Simulation summary

formula, symmetry, system, functional, result
In2GaBSb4, Pmm2, -, DFT-LDA, density of states within about 0.4 eV of the Fermi energy 0.091 states/eV per atom
CaCoSi, P4/nmm, "(100) surface, 17.4 Å film", r2SCAN meta-GGA, surface energy σ 1.41 J m⁻²
bcc Fe(110) surface, -, film thickness 7.9 Å, GGA-PBEsol, nearest-neighbor distance averaged over all atoms 2.397 Å; vertical distance between the film's topmost and bottommost nuclei 5.884 Å; minimum interatomic distance 2.397 Å
rhombohedral In2N7Sc2Y3, R3m, "neutral Y antisite on the Sc site (Y_Sc) (site 2 of 2), 42-atom supercell, referenced to the pure elements", GGA-PBEsol, energy of formation 0.26 eV